DFT results

Q: What does PET-OMat-S (machine-learned potential) give for CuNb (#123)?
A: The bulk modulus K is 138 GPa.